DFT results

YScAgIn in F-43m, #216 by PBEsol → elastic Debye temperature 252.4 K
ordered InP0.25As0.25Sb0.5 in Pmm2, #25 by PET-OMat-S (machine-learned potential) → elastic Debye temperature 211.9 K
K2AlH5 in P4/mmm by HSE06 → elastic Debye temperature 421.8 K
kesterite-type Cu2MnGeS4 by PET-OMat-S (machine-learned potential) → elastic Debye temperature 325.6 K
Ti2MoAl in P4/mmm, #123 by HSE06 → elastic Debye temperature 430.0 K
Ba2HfSe4 in I4/mmm, #139 by PBEsol → elastic Debye temperature 219.8 K
Rb2AuBr in R-3m, #166 by GAM → elastic Debye temperature 110.3 K
In2Al3N3P2 in R3m by PBEsol → elastic Debye temperature 422.6 K
Al6BSb7 in R3m, #160 by PBEsol → elastic Debye temperature 285.8 K
VPd2Ag in P4/mmm by PBEsol → elastic Debye temperature 332.7 K
ordered CsSbS0.5Se1.5 in P1, #1 by PET-OMAD-S (machine-learned potential) → elastic Debye temperature 117.8 K
Ga4BAs3Sb2 in Cm, #8 by PET-OMat-S (machine-learned potential) → elastic Debye temperature 310.1 K
Zr2HgN in Cmcm by PBEsol → elastic Debye temperature 345.0 K
ordered Zn0.5Hg0.5SnO3 in R3, #146 by PBEsol → elastic Debye temperature 431.0 K
YAlC in Cmcm, #63 by HSE06 → elastic Debye temperature 549.3 K
WP4 in C2/c, #15 by PBEsol → elastic Debye temperature 520.6 K
Sc4In2GaN7 in R3m, #160 by PBEsol → elastic Debye temperature 656.6 K
SrMgAsH in P3m1, #156 by PBEsol (remark: doubtful: it relaxed to a cell whose proportions differ from the given one's by over 8%) → elastic Debye temperature 297.4 K
Nb2IrZn in P4/mmm, #123 by PBEsol → elastic Debye temperature 371.9 K
potassium azide in R-3m, #166 by WC → elastic Debye temperature 203.8 K
BaPdP in P-6m2, #187 by PBEsol → elastic Debye temperature 254.4 K
Al2B5N6P in R3m, #160 by PBEsol → elastic Debye temperature 1113 K
ordered Rb0.5Na0.5ZnAs in P-3m1, #164 by PBEsol → elastic Debye temperature 269.2 K
ordered Mg0.25Hg0.75Se0.25Te0.75 in Cm, #8 by PBEsol → elastic Debye temperature 140.6 K
TaNb2Mo3Al2 in C2, #5 by PBEsol → elastic Debye temperature 431.3 K
TaSiC2 in R3m, #160 by PBEsol → elastic Debye temperature 493.0 K
ordered Cd0.8Hg0.2S in R3m, #160 by PBEsol → elastic Debye temperature 205.3 K
Nb5W in C2/m, #12 by PBEsol → elastic Debye temperature 240.1 K
Cd2PbSiPAs3 in P1, #1 by SevenNet-0 (machine-learned potential) → elastic Debye temperature 143.6 K
LuMoO4F in P-1 by PBEsol → elastic Debye temperature 296.3 K
TaWCN in Pm, #6 by PBEsol → elastic Debye temperature 628.5 K
K2NaYI6 in R3 by PBEsol → elastic Debye temperature 103.7 K